Q: What does r²SCAN with semicore states give for an O atom (bonded to 2 In and 2 Zn at 1.95 to 2.21 Å) in non-crystalline In-Zn oxide of metal composition In:Zn = 1:2 (defect-free quenched configuration #3) (remark: such values missed their lab check; a learned potential made the glass)?
A: The ¹⁷O QCC (C_Q) is -1.42 MHz.

Q: What does r2SCAN give for an O atom (bonded to 3 Ga; 3.76 Å from the defect) at interstitial H (charge -1; as H on metal; nearest metals In at 1.8 Å, In at 2.0 Å, Ga at 2.7 Å, Ga at 2.9 Å and Ga at 3.0 Å) in non-crystalline In-Ga oxide of metal composition In:Ga = 1:2 (remark: such values missed their lab check; a learned potential made the glass; usually not the lowest form at this charge)?
A: The ¹⁷O QCC (C_Q) is 5.62 MHz and the quadrupolar asymmetry parameter η_Q is 0.45.

Task: estimate the HSE06 on r²SCAN geometries result for an O atom (bonded to 3 In; to 4 In without the defect; 3.91 Å from the defect) at an O vacancy holding two H (charge +2; as one H on metal and a hydroxyl; the missing O was bonded to 2 In and 2 Zn; nearest metals Zn at 1.9 Å, In at 2.1 Å, Zn at 2.6 Å, In at 3.0 Å and In at 3.6 Å) in non-crystalline In-Zn oxide of metal composition In:Zn = 1:1 (remark: such values missed their lab check; a learned potential made the glass).
Answer: ¹⁷O QCC (C_Q) 4.64 MHz

Task: estimate the LAK on r²SCAN geometries result for an O atom (bonded to 2 In and 1 Ga; 3.99 Å from the defect) at an O vacancy holding one H (charge -1; as H on metal; the missing O was bonded to 1 In, 1 Ga and 1 Zn; nearest metals Ga at 1.5 Å, In at 1.8 Å, Zn at 2.1 Å, In at 3.6 Å and In at 3.6 Å) in amorphous In-Ga-Zn-O (In:Ga:Zn = 2:1:1) (remark: such values missed their lab check; a learned potential made the glass; it may ionize in a larger cell; metals trap two of the electrons, and in HSE06 such forms are almost never as stable as charge +1).
Answer: ¹⁷O QCC (C_Q) 4.84 MHz

Q: What does HSE06 on r²SCAN geometries give for an O atom (bonded to 2 In and 2 Zn; 3.42 Å from the defect) at an O vacancy (charge +2; the missing O was bonded to 3 In and 1 Zn; nearest metals Zn at 1.3 Å, In at 2.3 Å, In at 2.4 Å, In at 2.9 Å and Zn at 3.2 Å) in amorphous In-Zn oxide (In:Zn = 5:1) (remark: such values missed their lab check; a learned potential made the glass; includes a lasting rearrangement of the glass)?
A: The ¹⁷O QCC (C_Q) is 2.64 MHz.

Q: What does HSE06 on r²SCAN geometries give for an O atom (neighbours In at 2.11 Å (which has 6 O), In at 2.18 Å (4 O), In at 2.24 Å (5 O), In at 2.52 Å (7 O); 3.46 Å from the defect) at an O vacancy holding one H (charge -1; as H on metal; the missing O was bonded to 2 In and 2 Ga; nearest metals In at 1.6 Å, In at 2.0 Å, Ga at 2.2 Å, Ga at 3.0 Å and Ga at 3.3 Å) in non-crystalline In-Ga oxide of metal composition In:Ga = 2:1 (remark: such values missed their lab check; a learned potential made the glass; it may ionize in a larger cell; metals trap two of the electrons, and in HSE06 such forms are almost never as stable as charge +1; includes a lasting rearrangement of the glass)?
A: The ¹⁷O QCC (C_Q) is 1.78 MHz and the quadrupolar asymmetry parameter η_Q is 0.86.

Task: estimate the LAK on r²SCAN geometries result for an O atom (bonded to 2 Ga and 1 Zn at 1.81 to 2.04 Å) in amorphous In-Ga-Zn-O (In:Ga:Zn = 1:4:1) (defect-free quenched configuration #6) (remark: such values missed their lab check; a learned potential made the glass).
Answer: ¹⁷O QCC (C_Q) 4.48 MHz

Task: estimate the LAK on r²SCAN geometries result for an O atom (bonded to 4 Zn at 1.92 to 2.04 Å) in non-crystalline Ga-Zn oxide of metal composition Ga:Zn = 1:2 (defect-free quenched configuration #7) (remark: such values missed their lab check; a learned potential made the glass).
Answer: ¹⁷O QCC (C_Q) 3.10 MHz

Q: What does r²SCAN with semicore states give for an O atom (bonded to 2 Ga at 1.77 to 1.80 Å) in non-crystalline Ga-Zn oxide of metal composition Ga:Zn = 5:1 (defect-free quenched configuration #7) (remark: such values missed their lab check; a learned potential made the glass)?
A: The ¹⁷O QCC (C_Q) is -4.82 MHz.

Q: What does LAK on r²SCAN geometries give for an O atom (bonded to 2 Ga and 1 Zn at 1.85 to 2.01 Å) in non-crystalline Ga-Zn oxide of metal composition Ga:Zn = 1:1 (defect-free quenched configuration #7) (remark: such values missed their lab check; a learned potential made the glass; the sign means little, as η is near 1)?
A: The ¹⁷O QCC (C_Q) is 4.34 MHz.

Q: What does HSE06 on r²SCAN geometries give for an O atom (bonded to 3 In and 1 Zn; to 2 In and 1 Zn without the defect; 2.74 Å from the defect) at interstitial H (charge +1; as a hydroxyl; nearest metals Zn at 2.5 Å, In at 2.5 Å, In at 2.8 Å, In at 2.9 Å and Ga at 2.9 Å) in amorphous In-Ga-Zn oxide (In:Ga:Zn = 3:1:2) (remark: such values missed their lab check; a learned potential made the glass; the sign means little, as η is near 1)?
A: The ¹⁷O QCC (C_Q) is 3.44 MHz.

Task: estimate the r2SCAN result for an O atom (bonded to 2 In, 1 Ga and 1 Zn; 3.39 Å from the defect) at an O vacancy (charge +2; the missing O was bonded to 3 In and 1 Zn; nearest metals In at 2.3 Å, In at 2.3 Å, In at 2.4 Å, Zn at 2.8 Å and Zn at 3.3 Å) in amorphous In-Ga-Zn oxide (In:Ga:Zn = 2:1:3) (remark: such values missed their lab check; a learned potential made the glass).
Answer: ¹⁷O QCC (C_Q) -1.21 MHz and quadrupolar asymmetry parameter η_Q 0.26

Task: estimate the r2SCAN result for an O atom (bonded to 3 Ga; 2.78 Å from the defect) at interstitial H (charge -1; as a hydroxyl; nearest metals Ga at 2.4 Å, Ga at 2.5 Å, Ga at 2.7 Å, Ga at 2.7 Å and Ga at 2.8 Å) in Ga2O3 with an amorphous structure (remark: such values missed their lab check; a learned potential made the glass; metals trap two of the electrons).
Answer: ¹⁷O QCC (C_Q) 5.50 MHz and quadrupolar asymmetry parameter η_Q 0.37

Q: What does r²SCAN with semicore states give for an O atom (bonded to 4 In at 2.15 to 2.22 Å) in non-crystalline In-Ga oxide of metal composition In:Ga = 3:1 (defect-free quenched configuration #5) (remark: such values missed their lab check; a learned potential made the glass)?
A: The ¹⁷O QCC (C_Q) is -1.83 MHz.

Task: estimate the r²SCAN with semicore states result for an O atom (bonded to 3 Ga at 1.89 to 1.94 Å) in non-crystalline In-Ga oxide of metal composition In:Ga = 1:5 (defect-free quenched configuration #5) (remark: such values missed their lab check; a learned potential made the glass).
Answer: ¹⁷O QCC (C_Q) 3.85 MHz

Q: What does r2SCAN give for an O atom (of a hydroxyl; neighbours Zn at 1.96 Å (which has 4 O), Zn at 1.99 Å (4 O), In at 2.18 Å (4 O); H at 1.008 Å; 1.01 Å from the defect) at interstitial H (charge +1; as a hydroxyl; nearest metals Zn at 2.4 Å, Zn at 2.4 Å, In at 2.6 Å, Ga at 2.7 Å and In at 2.9 Å) in amorphous In-Ga-Zn-O (In:Ga:Zn = 5:1:6) (remark: such values missed their lab check; a learned potential made the glass)?
A: The ¹⁷O QCC (C_Q) is -3.57 MHz and the quadrupolar asymmetry parameter η_Q is 0.61.

Q: What does HSE06 on r²SCAN geometries give for an O atom (bonded to 1 Ga and 2 Zn; 3.03 Å from the defect) at interstitial H (charge +1; as a hydroxyl; nearest metals Zn at 2.4 Å, Zn at 2.4 Å, Zn at 2.5 Å, Zn at 2.5 Å and Zn at 2.7 Å) in amorphous Ga-Zn oxide (Ga:Zn = 1:5) (remark: such values missed their lab check; a learned potential made the glass; the sign means little, as η is near 1)?
A: The ¹⁷O QCC (C_Q) is -4.53 MHz.

Task: estimate the HSE06 on r²SCAN geometries result for an O atom (bonded to 2 In and 1 Zn; to 2 In, 1 Ga and 1 Zn without the defect; 2.61 Å from the defect) at an O vacancy with one H 3.4 Å away (charge -1; as H on metal; the missing O was bonded to 2 In, 1 Ga and 1 Zn; the metals nearest to the vacant site are In at 1.5 Å, In at 1.8 Å, In at 2.6 Å, In at 2.8 Å and Ga at 3.4 Å) in amorphous In-Ga-Zn oxide (In:Ga:Zn = 2:3:1) (remark: such values missed their lab check; a learned potential made the glass; metals trap two of the electrons, and in HSE06 such forms are almost never as stable as charge +1).
Answer: ¹⁷O QCC (C_Q) 4.76 MHz

Q: What does LAK on r²SCAN geometries give for an O atom (bonded to 1 In and 2 Zn; 3.54 Å from the defect) at interstitial H (charge -1; as a hydroxyl; nearest metals Ga at 2.3 Å, Zn at 2.5 Å, Ga at 2.5 Å, Ga at 2.8 Å and Zn at 3.0 Å) in amorphous In-Ga-Zn-O (In:Ga:Zn = 1:1:2) (remark: such values missed their lab check; a learned potential made the glass; metals trap two of the electrons, and in HSE06 such forms are almost never as stable as charge +1; includes a lasting rearrangement of the glass)?
A: The ¹⁷O QCC (C_Q) is 3.76 MHz.

Task: estimate the LAK on r²SCAN geometries result for an O atom (bonded to 1 In and 3 Zn at 1.92 to 2.12 Å) in amorphous In-Ga-Zn-O (In:Ga:Zn = 4:1:1) (defect-free quenched configuration #7) (remark: such values missed their lab check; a learned potential made the glass).
Answer: ¹⁷O QCC (C_Q) 3.27 MHz

Task: estimate the HSE06 on r²SCAN geometries result for an O atom (bonded to 3 In and 1 Ga; 3.21 Å from the defect) at an O vacancy holding one H (charge -1; as H on metal; the missing O was bonded to 4 In; nearest metals In at 2.0 Å, In at 2.1 Å, In at 2.3 Å, In at 2.4 Å and In at 3.8 Å) in non-crystalline In-Ga oxide of metal composition In:Ga = 1:1 (remark: such values missed their lab check; a learned potential made the glass; it may ionize in a larger cell; metals trap two of the electrons, and in HSE06 such forms are almost never as stable as charge +1).
Answer: ¹⁷O QCC (C_Q) 3.25 MHz

Task: estimate the r²SCAN with semicore states result for an O atom (bonded to 2 Ga and 1 Zn at 1.89 to 1.98 Å) in amorphous In-Ga-Zn oxide (In:Ga:Zn = 1:2:1) (defect-free, quenched sample 8) (remark: such values missed their lab check; a learned potential made the glass).
Answer: ¹⁷O QCC (C_Q) 4.09 MHz

Q: What does HSE06 on r²SCAN geometries give for an O atom (neighbours Ga at 1.87 Å (which has 4 O), In at 2.07 Å (5 O), In at 2.24 Å (6 O); 1.81 Å from the defect) at an O vacancy (charge +2; the missing O was bonded to 2 In and 1 Ga; nearest metals Ga at 2.1 Å, In at 2.3 Å, In at 3.2 Å, In at 3.2 Å and Zn at 4.0 Å) in amorphous InGaZnO4 of low density (4.75 g/cm³) (remark: such values missed their lab check; a learned potential made the glass; includes a lasting rearrangement of the glass)?
A: The ¹⁷O QCC (C_Q) is 6.29 MHz and the quadrupolar asymmetry parameter η_Q is 0.38.

Task: estimate the LAK on r²SCAN geometries result for an O atom (bonded to 2 In and 2 Zn; 3.10 Å from the defect) at interstitial H (charge +1; as a hydroxyl; nearest metals Zn at 2.3 Å, Zn at 2.5 Å, In at 2.8 Å, In at 2.8 Å and In at 3.0 Å) in non-crystalline In-Zn oxide of metal composition In:Zn = 1:3 (remark: such values missed their lab check; a learned potential made the glass; includes a lasting rearrangement of the glass).
Answer: ¹⁷O QCC (C_Q) 3.21 MHz

Q: What does LAK on r²SCAN geometries give for an O atom (bonded to 2 In and 2 Zn at 1.91 to 2.20 Å) in amorphous In-Ga-Zn-O (In:Ga:Zn = 3:1:1) (defect-free quenched configuration #8) (remark: such values missed their lab check; a learned potential made the glass)?
A: The ¹⁷O QCC (C_Q) is 2.52 MHz.

Task: estimate the LAK on r²SCAN geometries result for an O atom (bonded to 2 In and 1 Ga at 1.83 to 2.18 Å) in amorphous In-Ga-Zn-O (In:Ga:Zn = 5:1:3) (defect-free quenched configuration #5) (remark: such values missed their lab check; a learned potential made the glass).
Answer: ¹⁷O QCC (C_Q) 4.93 MHz

Task: estimate the LAK on r²SCAN geometries result for an O atom (bonded to 1 In and 3 Zn; to 1 In and 2 Zn without the defect; 2.93 Å from the defect) at interstitial H (charge -1; as a hydroxyl; nearest metals Ga at 2.3 Å, Zn at 2.5 Å, Zn at 3.0 Å, In at 3.2 Å and Zn at 3.4 Å) in amorphous In-Ga-Zn-O (In:Ga:Zn = 1:3:2) (remark: such values missed their lab check; a learned potential made the glass; metals trap two of the electrons, and in HSE06 such forms are almost never as stable as charge +1).
Answer: ¹⁷O QCC (C_Q) -2.61 MHz